## alpha-quartz SiO₂, Li in an interstitial position neighboring Si-site Hf (Liᵢ–Hf_Si), charge 0, spin 1/2, about C2 symmetry, nucleus: O with 1 Si at 1.60 Å and 1 Hf at 1.94 Å, 1.94 Å from the atom with the most spin, mean of 2 alike
HSE06 results
remark: this charge is never the stable one
¹⁷O A-tensor eigenvalue of smallest magnitude: -3.86 MHz
intermediate-magnitude principal value of the ¹⁷O hyperfine tensor: -5.99 MHz
¹⁷O A-tensor eigenvalue of largest magnitude: -8.20 MHz
core-polarization contribution to the ¹⁷O isotropic hyperfine coupling constant: -0.19 MHz

## monoclinic HfO2 [P21/c], Nb on Hf's site next to Zr on Hf's site, charge -1, spin 1, about C1 symmetry, nucleus: O with 1 Zr at 1.99 Å, 1 Hf at 2.07 Å and 1 Nb at 2.12 Å, 2.12 Å from the atom with the most spin
HSE06 results
¹⁷O A-tensor eigenvalue of smallest magnitude: 0.62 MHz
intermediate-magnitude principal value of the ¹⁷O hyperfine tensor: 3.45 MHz
¹⁷O A-tensor eigenvalue of largest magnitude: 6.09 MHz
core-polarization contribution to the ¹⁷O isotropic hyperfine coupling constant: 0.98 MHz